Calculated properties

At the HSE06 level, La12BiMg3Al5Se27 (space group P1) shows a theoretical band gap with spin-orbit coupling of 1.90 eV.

According to r2SCAN+rVV10, Zr2Te3 (space group R-3) has a magnetic moment of 0.00 μB/atom.

According to r2SCAN, orthorhombic Ga1 N4 Sb1 Zn2 (space group Pna2<sub>1</sub>, No. 33) has an electronic permittivity by r2SCAN of 6.41.

According to RPA on RPBE's orbitals, for r2SCAN's lowest face, orthorhombic Ir4 Pt4 Ta1 W3 (space group Amm2, No. 38) has a surface energy by the RPA of 2.66 J/m².

According to r2SCAN+rVV10, D019 MgCd<sub>3</sub> has a density of 7.28 g/cm³, a cohesive energy of 1.51 eV/atom and a states at Fermi level of 0.267 per eV per atom.

At the r2SCAN level, triclinic Ni1 O9 V3 (space group P-1, No. 2) shows a shear modulus of 30 GPa and a Young's modulus of 74 GPa.

At the r2SCAN level, a (031)-oriented surface of orthorhombic B1 La3 N1 (space group Pnma, No. 62) (remark: perhaps lowered by a distortion) shows a surface energy of 0.75 J/m2.

At the r2SCAN level, rhombohedral N2 Na1 Ta1 (space group R3, No. 146) shows a density of 5.14 g/cm³, an energy above competing phases of 69 meV/atom and a cohesive energy of 5.70 eV/atom.

At the r2SCAN level, a (021)-oriented surface of triclinic B3 Co1 Fe2 (space group P-1, No. 2) shows a work function of 5.12 eV.

At the r2SCAN level, orthorhombic Al5 B1 Tc3 (space group Cmcm, No. 63) (remark: the magnetic order is undecided) shows a largest atomic moment of 0.45 μB, a magnetisation of 0.00 T, a size of the spin polarisation at Fermi level of 0.00 % and a lead of parallel spins over the best other order of -2 meV per magnetic atom.

According to r2SCAN, rhombohedral Ba3 O12 Pb1 Sn4 (space group R3m, No. 160) has an electronic permittivity by r2SCAN of 4.56.

According to G0W0 with the Bethe-Salpeter equation (from r2SCAN), trigonal Dy4 O5 S1 (space group P-3m1, No. 164) (remark: 4f levels left out) has an energy of the lowest direct exciton by G0W0 and the Bethe-Salpeter equation of 4.70 eV and a theoretical binding energy of the exciton that the optical gap counts of 0.34 eV.

According to r2SCAN, tetragonal Ba3 Cr1 O5 (space group P4/mmm, No. 123) has a magnetic moment of 0.00 μB/atom.

At the HSE06 level, monoclinic B25 C6 N25 (space group Pm, No. 6) shows a formation energy of -1.16 eV/atom.

At the r2SCAN level, the (121) surface of Ti3Ni4Si4 (space group Immm) (no spin) shows a work function of 4.62 eV.

According to r2SCAN, the (100) surface of BaZr4N6 (space group C2/c) has a surface energy of 0.74 J/m2.